Simulation summary

According to MACE-MPA-0 (machine-learned potential), Cs3RbClI3 (space group R-3m, rhombohedral) (-1% (10-10) biaxial strain) has a strain-induced change in total energy of 0.582 meV per atom and a mean in-plane stress (negative in compression) of -0.202 GPa.

At the DFT-LDA level, TiMoSi2 (space group Pmmm, orthorhombic) shows a DOS near E_F (about ±0.2 eV) of 0.519 states/eV per atom, a mean magnitude of the group velocity on the Fermi surface of 5.013 10⁵ m/s, a G_VRH of 86.29 GPa, a Young's modulus E in the Hill approximation of 224.2 GPa, a Hill-averaged Poisson ratio of 0.299 and a longitudinal acoustic velocity (polycrystalline average) of 7.077 km/s.

According to DFT-LDA, KLaTi2O6 (space group Fm-3m, cubic) has a CBM effective mass of 0.53 m₀.

According to PET-OMat-S (machine-learned potential), CdZnO2 (space group P3m1, trigonal) has a mean atomic volume of 14.6 Å³ per atom.